Computed values

Calculations on the (001) facet of CsBaRu₄P₄ (P4/mmm) with GGA-PBE yield a γ_surf of 0.26 J/m².
Calculations on Pt₆B₂Bi (R-3m) with r²SCAN yield a magnetic moment of 0.00 μB per atom.
With r2SCAN (on a learned potential's structures, which DFT didn't relax again where its forces were small, with any size correction from that potential's own relaxations), we obtain for PaAsO (P4/nmm) (ion: Cu, by: interstitial, directions: 1) a Cu interstitial migration barrier of 2.38 eV.
With r2SCAN-D4, we obtain for Sn in CHA-type silica with 3 Ge a host–guest binding energy for H₂O of 81.6 kJ/mol, a density ρ of 1.96 g/cm³ and a diameter of the largest sphere that can pass through the pores of 3.6 Å.
Calculations on Co₂₃B₆ (Fm-3m) with r²SCAN yield a magnetic moment of 1.19 μB per atom.
Calculations on KLuSnO4 (Pnma) with r²SCAN yield a magnetic moment of 0.00 μB per atom.
With HSE06 defect energies in mass action, we obtain for GaSe (dopant: Zn, doping density: 10^17.5/cm³, growth: 900 °C at anion share 1) a log₁₀ of the valence-band hole concentration in cm⁻³ of 15.96 and a dopant supersaturation of -0.115 eV.
With GGA-PBEsol, we obtain for Ga₄AsP₃ (1.4 µm, 1e15 cm⁻³ doping) a ΔE vs. binaries of 6.5 meV atom⁻¹.